Calculated properties

## monoclinic zirconia, Mg substituting for Zr, in the q = -2 charge state
hybrid DFT (HSE06) results
Mg–O stretching force constant for the 3rd nearest O atom: 0.6 eV/Å²